DFT results

r²SCAN+rVV10 run on α-cristobalite SiO2(101) with a single-silanol density of 4.9 nm⁻², reaction O-BCl(OH)* + H2O → O-B(OH)2* + HCl (co-reactant's ligand exchange; following O-H* + BCl3 → O-BCl2* + HCl and then O-BCl2* + H2O → O-BCl(OH)* + HCl; the grafted B is bonded to one O of the surface), 1.63 nm² cell (remark: this method missed its lab check on barriers) finished: activation energy Ea measured from the adsorbed state = 0.43 eV, barrier height measured from the separated reactants = -0.32 eV, backward activation energy from the adsorbed product complex = 0.58 eV, overall energy barrier including desorption (largest rise from any state to a subsequent one) = 0.48 eV
rev-vdW-DF2//r²SCAN+rVV10 run on Si0.5Ge0.5(100)-2×1 capped with one H per dimer atom, etch step Cl2(g) → Cl (on a further Ge) + Cl (on a further Si), with the surface's Si-Ge parted (the first reaction of Cl2 near the Si-Ge dimer bond of (*Ge)2(*GeH)SiH), near the site: one Ge atom starts bonded to H at 1.54, Si at 2.40, Si at 2.41, Si at 2.44 Å, 1.22 nm² cell (remark: r2SCAN+rVV10 missed its lab check on barriers; another bond may react more easily; one random arrangement of the alloy) finished: Ea from the adsorbed state = 0.18 eV, ETS − E_separated reactants = -0.08 eV, reverse activation energy = 2.96 eV, overall barrier height, max(Ej − Ei) for state j after state i = 0.18 eV
rev-vdW-DF2//r²SCAN+rVV10 run on otherwise H-covered InN(0001), reaction H2(g) + Cl* → H* + HCl(g) (exchange with a surface group; the molecule's H atom bonds to the surface group's Cl atom, and the rest of the molecule stays on the surface) at a surface In atom, H on three top atoms in four, a neighbouring In bears H, 1.30 nm² cell (remark: not checked against measurements; no saddle was found) finished: Ea from the adsorbed state = 1.45 eV
HSE06-D3(BJ)//r²SCAN+rVV10 run on otherwise H-saturated 3C-SiC(001)-2×1 slab, reaction Br* + H* → HBr(g) (recombinative desorption) at the two atoms of one dimer (Si-Br and Si-H), 1.52 nm² cell (remark: r2SCAN+rVV10 missed its lab check on barriers; no saddle was found) finished: activation barrier = 4.16 eV
rev-vdW-DF2//r²SCAN+rVV10 run on (OH + H)/AlN(10-10) (1 OH per top Al site, 1 H per top N site), etch step *Al + *OH + HF(g) + HF(g) → *Al-F + HF(g) + H2O(g) (HF turning OH into H2O, with a second HF as the proton's relay), 0.93 nm² cell (remark: not checked against measurements; the surface is metastable, as it has a lower form) finished: Ea (from the adsorbed state) = 0.39 eV, energy of the transition state with respect to the infinitely separated reactants = -1.08 eV, backward barrier from the surface-bound products = 0.23 eV, overall energy barrier (largest increase from any state to a subsequent one, including desorption) = 1.07 eV
rev-vdW-DF2 on r²SCAN+rVV10 geometries run on amorphous Al2SiO5, reaction Al-O + NH3 → Al-NH2 + H-O of one molecule with one Al-O bond, at one 1.72 Å bond picked for a low transition state and for a low product, with the attacked Al bonded to 4 O, and the leaving O to 2 Al at an angle of 169° to the bond (remark: barely checked against measurements; a learned potential made the glass; other bonds change too; probably about 0.2 eV too low, to judge by coupled cluster on molecules; the search is unsure in glasses with a metal; includes the molecule's move from another atom, where it may react more easily; the attacked bond doesn't fully break) finished: activation energy relative to the molecule's lowest-energy state next to the bond = 1.40 eV
RPBE//r²SCAN+rVV10 run on amorphous Si2N2O with 1.7 NH2, 3.4 OH and 3.4 NH per nm², etch step (*NH)2(*O)Si(OH) + HF(g) + HF(g) → (*NH)2SiF(OH) + *OH + HF(g) (HF breaking the Si-O back bond, with a second HF as the proton's relay), at the Si that starts bonded to O at 1.62, O at 1.66, N at 1.70 and N at 1.73 Å, whose 1.66 Å bond breaks, 1.18 nm² cell (remark: r2SCAN+rVV10 missed its lab check on barriers; a higher saddle may lie on the way; a lower path may exist; its edge-sharing tetrahedra may be unusually reactive; one patch of a glass that a learned potential made; one site of one small amorphous model; the surface is metastable, as it has a lower form) finished: Ea (from the adsorbed state) = 2.99 eV, energy of the transition state with respect to the infinitely separated reactants = 1.86 eV, backward barrier from the surface-bound products = 2.47 eV
HSE06-D3(BJ)//r²SCAN+rVV10 run on Ge(111):H with one H per top Ge, etch step (*Ge)3GeBr + H2O(g) → (*Ge)2GeBr(OH) + *GeH (H2O breaking the Ge-Ge back bond), 1.25 nm² cell (remark: r2SCAN+rVV10 missed its lab check on barriers) finished: Ea from the adsorbed state = 2.46 eV, ETS − E_separated reactants = 2.24 eV, reverse activation energy = 1.22 eV
rev-vdW-DF2//r²SCAN+rVV10 run on otherwise H-terminated Si(001)-(2×1), reaction Ga(CH3)2* + H* → GaCH3* + CH4(g) (elimination from an adsorbed fragment; the group's CH3 leaves with the other site's H, and its Ga atom bonds to that site) at neighbouring atoms of two dimers in one row (Si-Ga(CH3)2 and Si-H), 2.36 nm² cell (remark: not checked against measurements) finished: activation energy = 1.75 eV, backward activation energy from the adsorbed product complex = 1.57 eV
r²SCAN+rVV10 run on clean InP(110) surface, reaction H2S(g) → SH* + H* (dissociative adsorption; SH goes to the In atom and H to the P atom) at two top atoms that face each other across a trough (bare In and bare P), 1.47 nm² cell (remark: this method missed its lab check on barriers) finished: activation energy Ea measured from the adsorbed state = 0.20 eV, barrier height measured from the separated reactants = -0.69 eV, reverse activation energy = 0.25 eV
HSE06-D3(BJ)//r²SCAN+rVV10 run on β-Si3N4(0001) with 6.0 Cl and 6.0 NH per nm², etch step (*N)2(*NH)SiCl + HF(g) + H2O(g) → (*N)2(*NH)SiF + HCl(g) + H2O(g) (HF replacing Cl, with H2O as the proton's relay), 1.50 nm² cell (remark: r2SCAN+rVV10 missed its lab check on barriers) finished: Ea (from the adsorbed state) = 1.48 eV, energy of the transition state with respect to the infinitely separated reactants = 0.85 eV, backward barrier from the surface-bound products = 1.98 eV, overall energy barrier (largest increase from any state to a subsequent one, including desorption) = 1.48 eV
rev-vdW-DF2//r²SCAN+rVV10 run on clean AlAs(110) surface, reaction NH3(g) → NH2* + H* (dissociative adsorption; NH2 goes to the Al atom and H to the As atom) at two bonded surface atoms (bare Al and bare As), 1.36 nm² cell (remark: r2SCAN+rVV10 missed its lab check on barriers) finished: activation energy Ea measured from the adsorbed state = 1.78 eV, barrier height measured from the separated reactants = 0.17 eV, reverse activation energy = 0.48 eV
HSE06-D3(BJ)//r²SCAN+rVV10 run on clean InSb(110) surface, reaction H2O(g) → OH* + H* (dissociative adsorption; OH goes to the In atom and H to the Sb atom) at two bonded surface atoms (bare In and bare Sb), 1.80 nm² cell (remark: r2SCAN+rVV10 missed its lab check on barriers) finished: Ea from the adsorbed state = 1.77 eV, ETS − E(separated reactants) = 1.07 eV, reverse activation energy = 0.56 eV
RPBE//r²SCAN+rVV10 run on hydroxylated α-phase Al2O3(0001) at 15.3 bridging OH per nm², reaction O-H* + AlMe2Cl → O-AlMe2* + HCl (first ligand exchange), 1.37 nm² cell (remark: r2SCAN+rVV10 missed its lab check on barriers; a lower path may exist; the saddle may be that of another motion) finished: activation energy Ea measured from the adsorbed state = 1.32 eV, barrier height measured from the separated reactants = 0.66 eV, backward activation energy from the adsorbed product complex = 0.26 eV, overall energy barrier including desorption (largest rise from any state to a subsequent one) = 1.32 eV
rev-vdW-DF2//r²SCAN+rVV10 run on rutile SnO2(110), hydroxylated with 4.7 terminal OH/nm² and 4.7 bridging OH/nm², reaction O-H* + In(acac)3 → O-In(acac)2* + Hacac (first ligand exchange), 1.29 nm² cell (remark: r2SCAN+rVV10 missed its lab check on barriers; crowded by its periodic images; sensitive to the slab's thickness; the saddle may be that of another motion) finished: Ea from the adsorbed state = 0.22 eV, ETS − E(separated reactants) = -0.93 eV, reverse barrier relative to an intermediate state = 0.17 eV
RPBE//r²SCAN+rVV10 run on bare C-type (bixbyite) In2O3(111), etch step *InCl2 + HCl(g) → *InCl2-Cl + H (on 1 O) (HCl splitting its H-Cl bond; once the site has reacted with 2 HCl), 1.78 nm² cell (remark: not checked against measurements; the reference surface relaxed to a lower form) finished: Ea (from the adsorbed state) = 0.17 eV, energy of the transition state with respect to the infinitely separated reactants = 0.01 eV
rev-vdW-DF2//r²SCAN+rVV10 run on hydroxylated beta-Ga2O3 (010) surface with 5.8 terminal and 5.8 bridging OH groups per square nanometre, reaction O-InCl2* + H2O → O-InCl(OH)* + HCl (co-reactant's ligand exchange; following O-H* + InCl3 → O-InCl2* + HCl; the grafted In is bonded to one O and two OH of the surface), 1.37 nm² cell (remark: r2SCAN+rVV10 missed its lab check on barriers; the barrier may be largely the molecule's release from another site) finished: Ea from the adsorbed state = 1.01 eV, ETS − E(separated reactants) = 0.27 eV, backward barrier from the adsorbed products = 0.24 eV, overall energy barrier including desorption (largest rise from any state to a later one) = 1.12 eV
PBE0-D3(BJ) on r²SCAN+rVV10 geometries run on porous low-k organosilicate glass (SiCOH) with two methyl groups per three Si atoms (simulated as Si27C18O45H54), reaction Si-CH3 + CH3OH → Si-OCH3 + CH4 of one molecule with one Si-CH3 bond, at the bond with the lowest transition state found (remark: barely checked against measurements; the glass is a bond-switching model; probably about 0.2 eV too low, to judge by coupled cluster on molecules) finished: activation energy relative to the molecule's lowest-energy state next to the bond = 2.16 eV
rev-vdW-DF2//r²SCAN+rVV10 run on hydrogen-covered germanium (001) 2×1 surface, reaction BH3(g) + H* → BH2* + H2(g) (exchange with a surface group; the two bonds swap partners) at a surface Sn atom next to Ge, 2.56 nm² cell (remark: not checked against measurements; no saddle was found) finished: Ea from the adsorbed state = 0.91 eV
HSE06-D3(BJ)//r²SCAN+rVV10 run on InGaZnO4 (amorphous, OH coverage 6.9 nm⁻²), reaction O-H* + SiCl4 → O-SiCl3* + HCl (first ligand exchange), 1.16 nm² cell (remark: r2SCAN+rVV10 missed its lab check on barriers; a higher saddle may lie on the way; one patch of a glass that a learned potential made) finished: activation energy Ea measured from the adsorbed state = 0.80 eV, barrier height measured from the separated reactants = -0.42 eV, backward activation energy from the adsorbed product complex = 0.94 eV, overall energy barrier including desorption (largest rise from any state to a subsequent one) = 0.80 eV
RPBE//r²SCAN+rVV10 run on hydroxylated monoclinic HfO2(-111), with 2.3 terminal OH, 2.3 bridging OH and 2.3 H2O per nm², reaction O-H* + AlMe3 → O-AlMe2* + CH4 (first ligand exchange), 1.31 nm² cell (remark: r2SCAN+rVV10 missed its lab check on barriers; other bonds change too) finished: Ea from the adsorbed state = 0.23 eV
rev-vdW-DF2 on r²SCAN+rVV10 geometries run on Hf2Si2O5N2 glass, reaction Hf-N + HCl → Hf-Cl + H-N of one molecule with one Hf-N bond, at the bond with the lowest transition state found (remark: barely checked against measurements; a learned potential made the glass; probably about 0.2 eV too low, to judge by coupled cluster on molecules; the search is unsure in glasses with a metal; the molecule may have easier ways to react; the attacked bond doesn't fully break) finished: activation energy relative to the molecule's lowest-energy state next to the bond = 0.44 eV
HSE06-D3(BJ)//r²SCAN+rVV10 run on LaF3(0001) surface, ligand transfer F* + CCl4 → Cl* + CFCl3, which hands Cl to a top La atom (originally bonded to 9 F), 1.33 nm² cell (remark: r2SCAN+rVV10 missed its lab check on barriers; a lower path may exist; other bonds change too) finished: Ea from the adsorbed state = 1.84 eV, ETS − E_separated reactants = 1.24 eV, backward barrier from the adsorbed product state = 2.21 eV, overall barrier including desorption (largest rise from any state to a later one) = 1.84 eV
rev-vdW-DF2//r²SCAN+rVV10 run on hydroxylated monoclinic ZrO2(-111) at 2.3 terminal OH nm⁻², 2.3 bridging OH nm⁻² and 2.3 H2O nm⁻², etch step HBr(g) → Br (on 1 Zr) + H (on 1 O) (HBr splitting its H-Br bond, starting over Zr and O), 1.33 nm² cell (remark: not checked against measurements) finished: Ea (from the adsorbed state) = 0.09 eV, energy of the transition state with respect to the infinitely separated reactants = -0.29 eV, reverse activation energy = 1.12 eV, Ea,overall (largest value of later-state energy minus earlier-state energy) = 0.09 eV
RPBE//r²SCAN+rVV10 run on clean (110) surface of InAs, reaction AlMe3 → AlMe2* + Me* (dissociative adsorption), 1.57 nm² cell (remark: r2SCAN+rVV10 missed its lab check on barriers) finished: Ea from the adsorbed state = 0.35 eV, ETS − E(separated reactants) = 0.27 eV, reverse activation energy = 0.13 eV
RPBE//r²SCAN+rVV10 run on bare Co(0001), reaction OMe* + H* → MeOH (ligand's removal by adsorbed hydrogen; following MeOH → OMe* + H*), 0.84 nm² cell (remark: not checked against measurements) finished: Ea,fwd, largest local-minimum-to-saddle rise = 1.43 eV, backward barrier from the adsorbed products = 0.95 eV, overall energy barrier including desorption (largest rise from any state to a later one) = 1.43 eV
PBE0-D3(BJ) on r²SCAN+rVV10 geometries run on GeSe glass, reaction Ge-Ge + CH3OH → Ge-OCH3 + H-Ge of one molecule with one Ge-Ge bond, at one 2.72 Å bond picked as typical, with the attacked Ge bonded to 2 Se and 1 Ge, and the leaving Ge to 2 Se and 2 Ge at angles of 114°, 115° and 127° to the bond (remark: barely checked against measurements; a learned potential made the glass; probably about 0.2 eV too low, to judge by coupled cluster on molecules) finished: activation energy relative to the molecule's lowest-energy state next to the bond = 1.33 eV